[r²SCAN+rVV10] SrAl2Te4 (space group #125), at 600 K: a-axis lattice thermal conductivity = 0.75 W/(m K), lattice contribution to the b-axis thermal conductivity = 0.75 W/(m K), phonon thermal conductivity parallel to c = 1.5 W/(m K)
[r²SCAN] Zn4MnSe5 (space group #160), at 300 K: a-axis lattice thermal conductivity = 13 W/(m K), lattice contribution to the b-axis thermal conductivity = 13 W/(m K), phonon thermal conductivity parallel to c = 9.4 W/(m K)
[r²SCAN+rVV10] La2Cl5 (space group #11), at 300 K: lattice heat conductivity = 2.6 W/(m K), lattice thermal conductivity without isotope scattering = 2.6 W/(m K), lattice thermal conductivity at a grain size of 100 nm = 1.8 W/(m K), phonon thermal diffusivity Dph = 1.8 mm²/s, CV/V = 1.42 MJ/(m³ K), anharmonic phonon linewidth as a percentage of phonon frequency (weighted by heat capacity) = 1.8
[r²SCAN] high-temperature BaGeO3, at 300 K: lattice heat conductivity = 1.5 W/(m K), lattice thermal conductivity without isotope scattering = 1.5 W/(m K), lattice thermal conductivity at a grain size of 100 nm = 1.2 W/(m K), phonon thermal diffusivity Dph = 0.78 mm²/s, CV/V = 1.90 MJ/(m³ K), anharmonic phonon linewidth as a percentage of phonon frequency (weighted by heat capacity) = 4.3
[r²SCAN] MgAlO(PO4) (space group P21/c), at 300 K: lattice heat conductivity = 8.1 W/(m K), lattice thermal conductivity without isotope scattering = 8.1 W/(m K), lattice thermal conductivity at a grain size of 100 nm = 5.0 W/(m K), phonon thermal diffusivity Dph = 3.7 mm²/s, CV/V = 2.17 MJ/(m³ K), anharmonic phonon linewidth as a percentage of phonon frequency (weighted by heat capacity) = 1.4
[r²SCAN+U] SrMn3(P2O7)2 (space group #14), at 600 K: a-axis lattice thermal conductivity = 1.6 W/(m K), lattice contribution to the b-axis thermal conductivity = 1.4 W/(m K), phonon thermal conductivity parallel to c = 1.6 W/(m K)
[r²SCAN] Y2Cu2O5 (space group #62), at 600 K: a-axis lattice thermal conductivity = 3.3 W/(m K), lattice contribution to the b-axis thermal conductivity = 3.5 W/(m K), phonon thermal conductivity parallel to c = 3.3 W/(m K)
[r²SCAN] PdTiTeO6 (space group #163), at 600 K: a-axis lattice thermal conductivity = 4.6 W/(m K), lattice contribution to the b-axis thermal conductivity = 4.6 W/(m K), phonon thermal conductivity parallel to c = 3.7 W/(m K)
[r²SCAN+rVV10] TaS4 (space group #15), at 300 K: lattice heat conductivity = 7.0 W/(m K), lattice thermal conductivity without isotope scattering = 7.0 W/(m K), lattice thermal conductivity at a grain size of 100 nm = 4.2 W/(m K), phonon thermal diffusivity Dph = 4.3 mm²/s, CV/V = 1.61 MJ/(m³ K), anharmonic phonon linewidth as a percentage of phonon frequency (weighted by heat capacity) = 0.92
[r²SCAN+U] Ba4Mn3O7(BO3) (space group #38), at 300 K: a-axis lattice thermal conductivity = 2.5 W/(m K), lattice contribution to the b-axis thermal conductivity = 1.1 W/(m K), phonon thermal conductivity parallel to c = 1.4 W/(m K)
[r²SCAN] dolomite CaMg(CO3)2 (space group R-3), at 600 K: lattice heat conductivity = 3.5 W/(m K), lattice thermal conductivity without isotope scattering = 3.5 W/(m K), lattice thermal conductivity at a grain size of 100 nm = 3.1 W/(m K), phonon thermal diffusivity Dph = 1.1 mm²/s, CV/V = 3.20 MJ/(m³ K), anharmonic phonon linewidth as a percentage of phonon frequency (weighted by heat capacity) = 4.2
[r²SCAN+rVV10] BiInTe (space group #62), at 300 K: lattice heat conductivity = 2.4 W/(m K), lattice thermal conductivity without isotope scattering = 2.4 W/(m K), lattice thermal conductivity at a grain size of 100 nm = 1.5 W/(m K), phonon thermal diffusivity Dph = 2.1 mm²/s, CV/V = 1.17 MJ/(m³ K), anharmonic phonon linewidth as a percentage of phonon frequency (weighted by heat capacity) = 1.0
[r²SCAN+U] Sr3Ni2O5 (space group Immm), at 600 K: a-axis lattice thermal conductivity = 2.6 W/(m K), lattice contribution to the b-axis thermal conductivity = 4.5 W/(m K), phonon thermal conductivity parallel to c = 3.0 W/(m K)
[r²SCAN+U] NiSO4 (space group #63), at 300 K: a-axis lattice thermal conductivity = 13 W/(m K), lattice contribution to the b-axis thermal conductivity = 9.6 W/(m K), phonon thermal conductivity parallel to c = 9.3 W/(m K)
[r²SCAN] CaZrN2 (space group #166), at 600 K: lattice heat conductivity = 5.9 W/(m K), lattice thermal conductivity without isotope scattering = 6.0 W/(m K), lattice thermal conductivity at a grain size of 100 nm = 4.9 W/(m K), phonon thermal diffusivity Dph = 2.0 mm²/s, CV/V = 2.93 MJ/(m³ K), anharmonic phonon linewidth as a percentage of phonon frequency (weighted by heat capacity) = 5.2
[r²SCAN] GdGaO3 (space group #62), at 300 K: a-axis lattice thermal conductivity = 6.0 W/(m K), lattice contribution to the b-axis thermal conductivity = 7.3 W/(m K), phonon thermal conductivity parallel to c = 7.3 W/(m K)